Q: What does r2SCAN+rVV10 give for Pb₂SSe₂Sn in P-3m1, #164 (remark: doubtful: it includes the strain energy of another functional's geometry)?
A: The enthalpy of formation is -0.62 eV atom⁻¹.

Task: estimate the PET-OMat-S (machine-learned potential) result for Cu₂Ga₃NiSc₂Zr in Amm2, #38 (remark: doubtful: it relaxed to a cell whose proportions differ from the given one's by over 8%).
Answer: enthalpy of formation -0.53 eV atom⁻¹

Q: What does SCAN give for RuCo2Ni2RhAl6 in Pmm2?
A: The density of electronic states g(E) within roughly 0.4 eV on either side of the Fermi level is 0.296 states/eV per atom, the spin polarization near EF is 13.76 % and the largest on-site spin moment is 0.999 Bohr magnetons.

Q: What does PET-OMAD-S (machine-learned potential) give for a (11-20) slab of strontium indium phosphide SrIn₂P₂ in R-3m, #166 (8.2 Å film)?
A: The surface energy σ is 0.77 J/m².

Task: estimate the MACE-MPA-0 (machine-learned potential) result for a neutral Sn vacancy in barium tin oxide BaSn₂O₃ in Pnna, #52 (24-atom cell, from the pure elements).
Answer: defect formation enthalpy ΔHf 2.14 eV

Task: estimate the r2SCAN+rVV10 result for Zn substituting for Cu in V3Cu2 in I4/mmm (1 in 10).
Answer: substitution energy E_sub -0.13 eV

Task: estimate the HSE06 result for Y3Pt12Sn in P4/mmm.
Answer: density of electronic states g(E) within roughly 0.4 eV on either side of the Fermi level 0.482 states/eV per atom

Task: estimate the PBEsol result for a (0001) slab of Rh-Pt compound Rh₇Pt₂ in P-31m, #162 (19.8 Å film).
Answer: vacuum work function 5.37 eV